DD-r²SCAN gives sulfur on the oxygen site paired with an oxygen vacancy defect in monoclinic HfO<sub>2</sub> [P2<sub>1</sub>/c] (first O site 3-coordinate by Hf, mean 2.08 Å, second O site 3-coordinate by Hf, mean 2.08 Å, spin-only moments 1 μB (charge +3) and 0 μB (charge +2), charge +2 in a higher-lying local minimum) (remark: it has rearranged away from the named sites; one charge is never the lowest (negative U); such values missed their lab check) an emission FWHM at 0 K for electron capture in charge state +3 of 0.59 eV.

DFT-HSE06 gives a substitutional tellurium atom paired with a substitutional tellurium atom in c-Si (total spin moment of 1 μB in the +1 charge state and 0 μB in the 0 charge state) (remark: depends on the cell's size; such values missed their lab check) an emission FWHM at 0 K for electron capture in charge state +1 of 0.03 eV and a PL FWHM (0 K, hole capture, initial charge 0) of 0.03 eV.

DD-r²SCAN predicts that nitrogen on the oxygen site in hexagonal La<sub>2</sub>O<sub>3</sub> [P-3m1] (total spin moment of 1 μB in the 0 charge state and 0 μB in the -1 charge state) (remark: the host also self-traps holes; such values missed their lab check) has a PL FWHM (0 K, hole capture, initial charge -1) of 0.43 eV.

HISS gives technetium on the aluminum site in wurtzite AlN (total spin moment of 1 μB in the +1 charge state and 0 μB in the 0 charge state) (remark: such values missed their lab check) an emission FWHM at 0 K for electron capture in charge state +1 of 0.54 eV and a PL FWHM (0 K, hole capture, initial charge 0) of 0.52 eV.